First-principles data

MgTi (Pm$\bar{3}$m) by r²SCAN => electronic DOS in a window of about ±0.2 eV centered on the Fermi energy 0.755 states/eV per atom, ⟨v$_F$⟩ 2.307 10⁵ m/s, polycrystalline shear modulus in the Voigt-Reuss-Hill approximation 38.24 GPa, isotropic Young's modulus in the Voigt–Reuss–Hill (VRH) scheme 97.89 GPa, stiffness matrix element C11 88.91 GPa, stiffness matrix element C12 66.66 GPa
CHf$_2$N (R$\bar{3}$m) by LDA+SOC => electronic DOS in a window of about ±0.2 eV centered on the Fermi energy 0.230 states/eV per atom, ⟨v$_F$⟩ 8.839 10⁵ m/s
TaW (Pm-3m) by GGA-PBE => electronic DOS in a window of about ±0.2 eV centered on the Fermi energy 0.739 states/eV per atom, ⟨v$_F$⟩ 6.681 10⁵ m/s, polycrystalline shear modulus in the Voigt-Reuss-Hill approximation 77.50 GPa, isotropic Young's modulus in the Voigt–Reuss–Hill (VRH) scheme 210.4 GPa, stiffness matrix element C11 360.6 GPa, stiffness matrix element C12 188.9 GPa
RuNiAl2 (Fm-3m) by GGA-PBE => electronic DOS in a window of about ±0.2 eV centered on the Fermi energy 0.415 states/eV per atom, ⟨v$_F$⟩ 4.370 10⁵ m/s, polycrystalline shear modulus in the Voigt-Reuss-Hill approximation 85.44 GPa, isotropic Young's modulus in the Voigt–Reuss–Hill (VRH) scheme 221.6 GPa, stiffness matrix element C11 255.3 GPa, stiffness matrix element C12 144.8 GPa